Computed values

HSE06 hybrid DFT gives ClHNa2O (P21/m, #11) (remark: doubtful) a hole mass (harmonic mean over directions) of 1.679 m_e. LDA+U gives BeMg3Se2Te2 (R3m, #160) a hole mass (harmonic mean over directions) of 0.463 m_e. GGA-PBEsol predicts that Al2O4Sr (Pnma, #62) has a hole mass (harmonic mean over directions) of 1.160 m_e, a shear modulus (Hill average) of 109.1 GPa, a Young's modulus (Hill average) of 272.2 GPa, a Poisson's ratio (Hill average) of 0.247 and a longitudinal speed of sound in a polycrystal of 8.211 km/s. HSE06+D3(BJ) gives ordered NI0.5Br0.5Cl (P-1, #2) (remark: doubtful) a hole mass (harmonic mean over directions) of 1.374 m_e. GGA-PBEsol predicts that AgAlF6In2 (Fm-3m, #225) (remark: doubtful) has a hole mass (harmonic mean over directions) of 5.764 m_e. r2SCAN+D3(BJ) predicts that C2KS2 (I4/mmm, #139) has a hole mass (harmonic mean over directions) of 1.119 m_e. GGA-PBEsol predicts that Ag3LuBr6 (R3) (remark: doubtful) has a hole mass (harmonic mean over directions) of 1.639 m_e. rVV10 predicts that HHgI (P1, #1) (remark: doubtful) has a hole mass (harmonic mean over directions) of 1.621 m_e. HLE17 gives Ba2AlTaO6 (Fm-3m) (remark: doubtful) a hole mass (harmonic mean over directions) of 1.411 m_e. vdW-DF2 gives LiO6Rb5 (Imm2, #44) (remark: doubtful) a hole mass (harmonic mean over directions) of 4.549 m_e. r2SCAN+rVV10 gives YScInN3 (Imm2) (remark: doubtful) a hole mass (harmonic mean over directions) of 0.625 m_e. TASK gives CdPb5Se3Te3 (P3m1, #156) a hole mass (harmonic mean over directions) of 0.223 m_e. r2SCAN meta-GGA gives MgCd2Zn3Se6 (Cm) a hole mass (harmonic mean over directions) of 0.353 m_e. r2SCAN meta-GGA predicts that Cs2GaI5K2 (C2, #5) has a hole mass (harmonic mean over directions) of 1.823 m_e, a highest zone-centre vibration of the computed cell of 105.9 cm⁻¹ and an energy of mixing from K4GaI5 and Cs4GaI5 in the I4 structure of 14.42 meV/atom. r2SCAN+D3(BJ) predicts that TiSn2S3Se3 (R3) (remark: doubtful: the gap is so narrow that the bands may be inverted) has a hole mass (harmonic mean over directions) of 0.449 m_e. MS0 gives AcNa2Te4Y (P2/m, #10) a hole mass (harmonic mean over directions) of 0.452 m_e. r2SCAN+rVV10 gives S5SeTiZr2 (Cm, #8) a hole mass (harmonic mean over directions) of 0.430 m_e. SCAN gives Sc2SSe2 (Immm) a hole mass (harmonic mean over directions) of 0.332 m_e. r2SCAN meta-GGA gives AuBrCs2 (Cmcm, #63) a hole mass (harmonic mean over directions) of 0.593 m_e. GGA-PBEsol predicts that AgBa2P (R-3m, #166) has a hole mass (harmonic mean over directions) of 0.970 m_e, a shear modulus (Hill average) of 12.48 GPa, a Young's modulus (Hill average) of 31.96 GPa, an elastic constant C11 of 44.20 GPa and an elastic constant C12 of 14.50 GPa. rVV10 gives ordered ScAsS0.5Te2.5 (R3m, #160) a hole mass (harmonic mean over directions) of 0.282 m_e. r2SCAN meta-GGA gives Cs2Cu2SSe (Amm2) (remark: doubtful) a hole mass (harmonic mean over directions) of 0.595 m_e. GGA-PBEsol gives CdO5Sn2 (Cmcm, #63) (remark: doubtful) a hole mass (harmonic mean over directions) of 1.259 m_e. r2SCAN+D4 gives ordered ZnSe0.5Te0.5 (I-42d, #122) a hole mass (harmonic mean over directions) of 0.298 m_e.